Simulation summary

[RPBE//rev-vdW-DF2] the reaction CH2CCHCHCHCCH* → CHCCHCHCHCCH* + H* on Rh(100) (remark: not checked against measurements): reaction energy (each species adsorbed separately) = -0.37 eV
[r2SCAN+rVV10//rev-vdW-DF2] the reaction NH3* → NH2* + H* on Ru(0001) precovered with 3.1 Me-amd per nm², 1.59 nm² cell, Me-amd: N,N'-dimethylacetamidinate (remark: not checked against measurements): reaction energy (each species adsorbed separately) = -0.49 eV
[rev-vdW-DF2] decomposition of surface-bound CH₃OH to surface-bound CH₂OH and H on Ir(111) with 2.9 coadsorbed PF₃ per nm², 1.03 nm² cell (remark: not checked against measurements): reaction energy (each species adsorbed separately) = -0.19 eV